First-principles data

zirconium silicon telluride, two-dimensional (2D) nanosheet, uniaxially strained by +3% along a shortest lattice vector
functional: GGA-PBEsol
σ2D (uniaxial, tensile positive): 4.929 N/m